Computed values

PET-OMat-S+D3(BJ) (machine-learned potential) gives In₂Ga₃P₂Sb₃ (space group Cm) a bulk modulus of 55 GPa. PET-OMAD-S+D3(BJ) (machine-learned potential) predicts that a sheet of Mo5S3Se7 (space group Cm) (1 layer) has a formation energy of -0.66 eV/atom. r2SCAN gives neutral Sb on the In site (SbIn) (site 3 of 3) in In₂GaAlSb₄ (space group P-4m2) (32 atoms per supercell) a calculated gap between filled and empty levels of 0.000 eV. HSE06 predicts that a (001)-oriented film of CaLaSi₂ (film thickness ~13 Å, plane indexed on the ordered lattice, Sn replacing the outermost Si atoms) has a work function of 3.95 eV. HSE06 gives Co substituting for Ni (4-fold site) in Y2RhNi3Ga4 (space group C222) (1 in 9) a substitution energy of 0.90 eV. PBEsol predicts that V₃Mo₂Cr₄ (space group P-3m1) has a bulk modulus of 253 GPa. r²SCAN+SOC predicts that Ge substituting for Al in Ag5Al (space group Pmmn) (1 in 4) has a density of states within about 0.4 eV of the Fermi level of 0.281 states/eV per atom. HISS predicts that the (110) NiNbO₄ surface (space group I4₁md) (9.3 Å thin film) has a net magnetic moment of 0.17 μB/atom.